Computed values

ordered Ba₂CrW₀.₅Mo₀.₅O₆ (space group R3̄m) by r2SCAN+U → enthalpy of formation -2.75 eV atom⁻¹
Ba₂CaTe₃ (space group P3̄m1) by r2SCAN+rVV10 and r2SCAN → vibrational frequency with the highest IR intensity 140 cm-1, band strength A of the most intense IR absorption 500 km/mol, total infrared absorption intensity 1114 km/mol, highest polar longitudinal optical phonon frequency 200 cm-1
C36 ScFe2 (space group P63/mmc) by r²SCAN → pressure shift rate of the highest-frequency vibrational mode 5.8 cm-1/GPa, mode Grüneisen parameter of the highest-frequency phonon 2.16, minimum Grüneisen coefficient of vibrational modes with wavenumbers of at least 50 cm-1 0.67, B0 114 GPa
LiSi₂N₃ (space group Cmc2₁), calculated at 300 K by r²SCAN → lattice contribution to the thermal conductivity 62 W/(m K), isotopically pure lattice thermal conductivity 65 W/(m K), κ_lat (grain size 100 nm) 27 W/(m K), phonon thermal diffusivity Dph 25 mm²/s, volumetric specific heat at constant volume 2.45 MJ/(m³ K), anharmonic phonon line width in % of frequency (heat-capacity-weighted average) 0.39
Cu₂CdGeTe₂Se₂ (space group C2) by HSE06 + SOC → σ/τ in the direction of maximum conductivity at zero doping and T = 600 K 0.0033 ×10¹⁸ per Ω m s, σ/τ in the direction of maximum conductivity at zero doping and T = 900 K 0.061 ×10¹⁸ per Ω m s, σ2/τ (undoped, 600 K) 0.0031 ×10¹⁸ per Ω m s, σ2/τ (undoped, 900 K) 0.059 ×10¹⁸ per Ω m s, electrical conductivity divided by relaxation time (undoped, third-best conducting axis, 600 K) 0.0030 ×10¹⁸ per Ω m s, electrical conductivity divided by relaxation time (undoped, third-best conducting axis, 900 K) 0.057 ×10¹⁸ per Ω m s
BaMnSiSe₄ (space group P2₁/m) by r2SCAN+rVV10 (remark: without LO-TO splitting) → highest Γ-point phonon frequency 457 cm-1
Pd₅SnSi (space group P4/mmm) by PBEsol + SOC → Drude plasma energy 3.3 eV, rms electron speed at EF 0.67 ×10⁶ m/s, logarithmic average phonon frequency ω_log 13 meV, Allen–Dynes root-mean-square phonon frequency ω2 18 meV, λ⟨ω²⟩ 37 meV², phonon energy at which the cumulative electron-phonon coupling λ(ω) reaches half its total 13 meV
Mg₆PdO₈ (space group Fm3̄m), holes in the valence band by r2SCAN + SOC (remark: The holes are so heavy that they may hop rather than move in bands, which the calculation assumes) → Seebeck coefficient (1e+18 cm⁻³ doping, 600 K) 866 μV/K, Seebeck coefficient (1e+19 cm⁻³ doping, 600 K) 668 μV/K, Seebeck coefficient (1e+20 cm⁻³ doping, 600 K) 470 μV/K, Seebeck coefficient (1e+21 cm⁻³ doping, 600 K) 275 μV/K